First-principles data

| Crystal | System | Method | Remark | Forward barrier from the local minimum just before the transition state [eV] | Reverse barrier from the local minimum just after the transition state [eV] |
|---|---|---|---|---|---|
| reaction CH3C(CH2)CH2* → tmm* + H* on HfN(100) | tmm: trimethylenemethane | non-spin-polarized r2SCAN+rVV10//rev-vdW-DF2 in VASP | the same calculation in rev-vdW-DF2 missed its lab check; these minima needn't be the lowest | 1.264 | 0.340 |
| CHCHCCHCHCHCC* dissociation into CHCCHCHCHCC* and CH* on Rh(100) | - | non-spin-polarized r2SCAN+rVV10//rev-vdW-DF2 in VASP | the same calculation in rev-vdW-DF2 missed its lab check; these minima needn't be the lowest | 0.892 | 1.188 |
| the reaction Si3H8* + Br* → SiH3SiH2SiH2* + HBr* on hexagonal MoSi2(10-11) | - | non-spin-polarized r2SCAN+rVV10//rev-vdW-DF2 in VASP | the same calculation in rev-vdW-DF2 missed its lab check; these minima needn't be the lowest | 1.661 | 0.976 |